DFT results

| Crystal | Symmetry | Theory | Remark | Result |
|---|---|---|---|---|
| BaCu₂TiS₃Se | P1 | r²SCAN | without LO-TO splitting | top optical phonon 430 cm-1 |
| Ta4V3 | P6/mmm | MS1 | - | volume 16.0 Å³/atom |
| ordered Mg₀.₂₅Cd₀.₂₅Zn₀.₅Se | Amm2 | GGA-PBEsol | without LO-TO splitting | top optical phonon 297 cm-1 |
| SrO₂ | Cmcm | HSE | - | calculated smallest direct gap 4.816 eV |